With r²SCAN+SOC, we obtain for SrAgAlGa5 in P4mm (remark: doubtful: the cell and its end members may not have kept one structure) an excess enthalpy over a mechanical mixture of P4/mmm SrAgAl6 and P4/mmm SrAgGa6 of 13.94 meV atom⁻¹.